Calculated properties

- TiMoCu in P4/nmm, tetragonal, (100) in-plane biaxial strain of +0.75%: r²SCAN lattice constant c 8.895 Å, density ρ 7.859 g cm⁻³, average distance from each atom to its closest neighbor 2.630 Å, d_min(Ti–first shell) 2.641 Å, d_max from Ti to its first coordination shell 2.747 Å, ε_⊥ (normal to the (100) plane) -0.573 %
- chalcopyrite CuBSe₂, (100) in-plane biaxial strain of -3%: HSE06 lattice constant c 9.291 Å, density ρ 5.869 g cm⁻³, average distance from each atom to its closest neighbor 2.138 Å, d_min(Se–first shell) 2.048 Å, d_max from Se to its first coordination shell 2.068 Å, ε_⊥ (normal to the (100) plane) 2.901 %
- 6H-SiC in P63mc, -1% biaxial strain in the (10-10) plane: r²SCAN lattice constant c 14.96 Å, density ρ 3.277 g cm⁻³, average distance from each atom to its closest neighbor 1.873 Å, d_min(Si–first shell) 1.872 Å, d_max from Si to its first coordination shell 1.883 Å, ε_⊥ (normal to the (101̄0) plane) 0.320 % [measured: unstrained SiC (α (6H), P63mc): density 3.2 g/cm³; unstrained SiC (α, hexagonal, P63mc): a = 3.073, c = 15.07 Å]
- rhombohedral KNbO₃ in R3m, rhombohedral, (101̄0) in-plane biaxial strain of +1%: r²SCAN lattice constant c 7.055 Å, density ρ 4.541 g cm⁻³, average distance from each atom to its closest neighbor 2.064 Å, d_min(O–first shell) 1.872 Å, d_max from O to its first coordination shell 2.208 Å, ε_⊥ (normal to the (101̄0) plane) -0.808 % [measured: unstrained KNbO3 (Amm2): density 4.59 g/cm³ (298 K)]